Simulation summary

According to DFT-HSE06, La₂Si₂P₅H (P2₁) has a theoretical minimum direct band gap of 1.14 eV.
At the r²SCAN+rVV10 level, Li2CaSnS4 (I-42m) shows a theoretical minimum direct band gap of 2.92 eV.
According to HSEsol, In₂AlAs₃ (I4̄m2) has a theoretical minimum direct band gap of 1.13 eV, a theoretical SOC-corrected band gap of 1.01 eV, a mass per unit volume of 5.17 g/cm3 and an energy relative to competing phases of 12 meV per atom.
At the DFT-HSE06 level, alpha-germanium telluride (R3m) shows a theoretical minimum direct band gap of 0.97 eV.
At the DFT-HSE06 level, Rb₆NaYZr₂As₆ (Ibam) shows a theoretical minimum direct band gap of 1.52 eV and a theoretical SOC-corrected band gap of 1.45 eV.
At the DFT-HSE06 level, tin dioxide (C2/m) shows a theoretical minimum direct band gap of 3.03 eV. Experimentally, SnO2 (P42/mnm) has a band gap of 3.5 eV (approximate).
At the DFT-HSE06 level, InSbSe (P3m1) shows a theoretical minimum direct band gap of 0.36 eV.
At the r²SCAN+rVV10 level, CuCd₂AlTe₄ (I4̄) shows a theoretical minimum direct band gap of 1.24 eV.